Calculated properties

Task: estimate the r2SCAN meta-GGA result for the (210) cubic HfPtAl surface (F-43m, no. 216).
Answer: γ_surf 1.55 J/m2

Task: estimate the r2SCAN meta-GGA result for the (21-30) hexagonal lithium iodide surface (P6_3mc, no. 186).
Answer: γ_surf 0.15 J/m2

Q: What does r2SCAN meta-GGA give for the (01-11) trigonal NaFe4N4 surface (P-3m1, no. 164)?
A: The γ_surf is 1.41 J/m2.

Task: estimate the r2SCAN meta-GGA result for the (112) orthorhombic Ta2MnB4 surface (Immm, no. 71).
Answer: γ_surf 2.63 J/m2

Task: estimate the r2SCAN+rVV10 result for the (100) monoclinic CsAgMoS4 surface (P2, no. 3).
Answer: γ_surf 0.13 J/m2

Q: What does r2SCAN meta-GGA give for the (10-10) trigonal ZrTi3Cr2Mn3Fe3 surface (P3m1, no. 156)?
A: The γ_surf is 2.26 J/m2.

Task: estimate the r2SCAN meta-GGA result for the (100) tetragonal RaTl2GePo4 surface (P-42_1c, no. 114).
Answer: γ_surf 0.21 J/m2

Q: What does r2SCAN meta-GGA give for the (101) surface of TcOsSb4 (P2/m)?
A: The γ_surf is 0.93 J/m2.

Task: estimate the r2SCAN+rVV10 result for the (10-11) rhombohedral Pb2PoS surface (R-3m, no. 166).
Answer: γ_surf 0.42 J/m2

Q: What does r2SCAN+U+rVV10 give for the (10-11) face of chlormanganokalite (potassium hexachloromanganate(II))?
A: The γ_surf is 0.35 J/m2.

Task: estimate the r2SCAN meta-GGA result for the (001) tetragonal HfTi3Fe2Pd3Sn4 surface (P4_2mc, no. 105).
Answer: γ_surf 1.42 J/m2

Task: estimate the r2SCAN meta-GGA result for the (010) surface of BeAl2SiN4 (Pmn21).
Answer: γ_surf 2.40 J/m2

Q: What does r2SCAN+rVV10 give for the (031) surface of Cs2CdSe3 (Cc)?
A: The γ_surf is 0.30 J/m2.

Q: What does r2SCAN meta-GGA give for the (10-11) hexagonal Zr3Co3GaGe2 surface (P-62m, no. 189)?
A: The γ_surf is 2.09 J/m2.

Task: estimate the r2SCAN meta-GGA result for the (111) orthorhombic ZrTaN3 surface (Ibca, no. 73).
Answer: γ_surf 1.28 J/m2

Task: estimate the r2SCAN meta-GGA result for the (210) cubic V6InSn surface (Pm-3, no. 200).
Answer: γ_surf 2.03 J/m2